DFT results

At the PBEsol level, LuWN<sub>3</sub> (space group Ama2) shows a static dielectric constant κ of 21. At the PET-MAD-S 1.6 (machine-learned potential) level, orthorhombic perovskite SZO (space group Pnma) (applied [010]–[100] shear of +4.5%) shows a ΔE vs. the undeformed cell of 7.985 meV/atom and a stress in shear of 4.085 GPa.